{"compound": "arsenic dopant replacing silicon at site 4 of atomic plane 4 (coordinated by 4 Si) at the interface between silicon and amorphous Ti0.50Si0.50, sample 14", "method": "r2SCAN meta-GGA", "volume added by the dopant [Å³]": 3.57, "energy left once the dopant is taken out [eV]": 0.00033, "volume change left once the dopant is taken out, in size [Å³]": 0.082}